DFT results

compound & symmetry & case & functional & remark & result \\
\hline
Sn at the coincidence interface of Mo(110) with Al-terminated α-Al2O3(0001) & - & substituting for Mo 1.5 Å from the interface plane, one solute atom per 0.77 nm², matched at 11:4 surface cells, rotated by 7.1°, Al2O3 strained by 2.4% and -3.9% & DFT-r2SCAN & not checked against measurements; an idealized interface, with no sites tried inside the Al2O3; the cell's two interfaces act on each other across the thin layer & energy of the segregated solute minus that of the solute on a substitutional site in bulk Mo -0.81 eV \\
amorphous mixed oxide of indium, gallium and zinc in the atomic proportions 3:1:2 & - & In atom (bonded to 5 O; to 6 O without the defect; 2.10 Å from the defect) at an O vacancy holding one H (charge -1; as H on metal; the missing O was bonded to 3 In and 1 Zn; nearest metals In at 1.7 Å, In at 2.1 Å, In at 2.5 Å, In at 2.7 Å and Zn at 3.7 Å) & DFT-r2SCAN & not checked against measurements; a learned potential made the glass; it may ionize in a larger cell; metals trap two of the electrons, and in HSE06 such forms are almost never as stable as charge +1; without the cell's charged background, about 0.2 eV higher per unit of positive charge; with the core hole its sign may differ & initial-state chemical shift of the In 1s binding energy from its mean in the defect-free film 0.31 eV; In 1s binding energy shift in the initial-state approximation, relative to the same atom without the defect 0.42 eV \\
polar orthorhombic (Pca21) ZrO2 with Ce on 6.25% of the cation sites & - & clamped to the polar phase's (001) plane at -2% biaxial strain, in its own lowest orientation, one quasi-random Zr30Ce2O64 cell & r2SCAN+rVV10 & - & average AIM (Bader) charge of Ce 2.41 e; average AIM (Bader) charge of Zr 2.69 e; average AIM (Bader) charge of O -1.34 e \\
Cd1 Te1 & F-43m, cubic & APB on (110), after sliding sideways from the ideal structure, with 10×10²⁰ free electrons per cm³ & DFT-r2SCAN & - & normal displacement across the fault (positive for expansion) 0.191 angstrom \\
gaseous Fe(dmbd) & - & name: (2,3-dimethylbutadiene)iron & B2GP-PLYP-D3(BJ)//ωB97X-D3(BJ) & not checked against measurements; spin-contaminated & IP_ad 6.13 eV \\
β-Ga₂O₃ & C2/m, monoclinic & point defect S_O, in its lowest form at each charge & DFT-HSE06 & not checked against measurements & ε(+2/0) − E_VBM at ΔV/V = -1.5% (hydrostatic) 1.566 eV; ε(+2/0) − E_VBM at ΔV/V = +1.5% (hydrostatic) 1.564 eV; thermodynamic transition level ε(+2/0) relative to the valence band maximum under -2% biaxial strain in the (001) plane 1.575 eV; thermodynamic transition level ε(+2/0) relative to the valence band maximum under +2% biaxial strain in the (001) plane 1.459 eV; ε(+2/0) − E_VBM under [100] uniaxial stress at -1% strain 1.585 eV; ε(+2/0) − E_VBM under [100] uniaxial stress at +1% strain 1.540 eV \\
a-SiO₂ functionalized with OH at 4.1 groups/nm² & - & C atom (bonded to 3 H and N; one of 8 alike) of intact adsorbed Zr(NMe2)4, coverage 0.69 per nm² & HSE06 ΔSCF on r2SCAN+rVV10 geometries & not checked against measurements; one small patch, and a learned potential made the glass; the surface is metastable, as it has a lower form; at best metastable, as a reacted form is lower & C 1s XPS chemical shift referenced to carbon bonded to 3 H and N in gaseous tetrakis(dimethylamido)zirconium(IV) -0.24 eV \\
a-InGaZnO₄ obtained at a quenching rate of 270 K ps⁻¹ & - & Ga atom (with a share of the trapped electrons; neighbours O at 1.91, 1.92 and 1.95 Å; nearest metal Ga at 2.54 Å; 4.11 Å from the defect) at an O vacancy holding one H (charge -1; as H on metal; the missing O was bonded to 1 In, 1 Ga and 2 Zn; nearest metals Ga at 1.9 Å, In at 2.2 Å, Zn at 2.2 Å, Zn at 2.7 Å and Zn at 3.6 Å) & HSE06 ΔSCF on r2SCAN geometries & not checked against measurements; a learned potential made the glass; it may ionize in a larger cell; metals trap two of the electrons, and in HSE06 such forms are almost never as stable as charge +1; without the cell's charged background, about 0.2 eV higher per unit of positive charge & Ga 2p XPS binding energy shift vs. the mean over Ga atoms in the defect-free film -1.07 eV \\
H-doped Σ7 (21-30)[0001] symmetric tilt grain boundary of hcp Ru & - & most stable site, one solute atom per 0.61 nm² & DFT-r2SCAN & - & shortest H-Ru distance from the solute 1.88 angstrom; H solute charge from Bader analysis -0.22 e; V_Vor(H solute) 8.9 Å^3 \\
aqueous-phase scission of the silicon–oxygen bond in Si(OH)₃-OSi(OH)₃ (a molecular model for SiO₂) by HCl & - & 3 further explicit waters, etchant at 1 mol/L, its parts already together, associative path & r2SCAN-D4/SMD//B3LYP-D4 & this method missed its lab check & G(reactant complex) − G(separated reactants) at 25 °C -7.3 kJ mol⁻¹; G_rel of the 1st TS (Si–Cl formation with 2-fold H transfer, 25 °C, separated reactants as reference) 65.2 kJ mol⁻¹; Gibbs free energy of the intermediate (adduct) relative to the separated reactants at 25 °C 67.1 kJ mol⁻¹; free energy of the second transition state (Si–O bond breaking) relative to the isolated reactants at 25 °C 85.4 kJ mol⁻¹; G(product complex) − G(separated reactants) at 25 °C 51.6 kJ mol⁻¹ \\
ferroelectric LiNbO₃ & R3c, rhombohedral & point defect Y_Nb & r2SCAN with HSE06 band edges & - & highest stable charge q 4 e; q_min (lowest stable charge state) -2 e \\
211 MAX phase Ta₂AlC & - & (11-20) top surface, current in that plane and perpendicular to [1-100], single crystal with fully diffuse surfaces & r2SCAN + a Boltzmann size-effect model & not checked against measurements; its bulk resistivity comes from a calculation that missed its lab check & square-wire resistivity at 295 K and 5 nm linewidth 155 μΩ-cm; square-wire resistivity at 295 K and 10 nm linewidth 104 μΩ-cm; square-wire resistivity at 295 K and 20 nm linewidth 77.4 μΩ-cm \\
TiAl & P4/mmm & superlattice intrinsic stacking fault on (111), with a shift of 1/6[11-2] & RPBE on r2SCAN geometries & the same calculation in r2SCAN missed its lab check & fault energy per unit area 171 mJ/m² \\
amorphous SiO2 with one OH group to six Si (modelled as Si36O75H6) & - & reaction Si-O + HF → Si-F + H-O of one molecule with one Si-O bond, at one 1.61 Å bond picked as typical, with the attacked Si bonded to 4 O, and the leaving O to 2 Si at an angle of 156° to the bond & r2SCAN+rVV10 & this method missed its lab check on reaction energies; the glass is a bond-switching model; the attacked bond doesn't fully break & net reaction energy E_rxn (reference: molecule in vacuum and empty glass matrix, negative values favorable) -0.04 eV \\
single Rh_ad on clean W₂N(001) (β-Mo₂N type, tetragonal) & - & - & RPBE & the same calculation in r2SCAN+rVV10 missed its lab check on metal adatoms; the surface is metastable, as it has a lower form & adsorption energy relative to the free atom (negative = bound) -5.120 eV \\
bare NiAl (110) substrate & - & surface Al atom (bonded to 6 Ni and 2 Al, and to F of the adsorbate; 0.1 Å above the adsorbate-free surface's top heavy atom) beside reacted hexafluorobutadiene (split into 2 × F (on Al) and C4F4 (on Al and Ni)), coverage 1.08 per nm² & PBEsol ΔSCF on r2SCAN+rVV10 geometries & its lab check passed, but had no case like this; other products may be lower & aluminum 2p3/2 core-electron binding energy shift (ΔCEBE) from the same level in the substrate 0.41 eV \\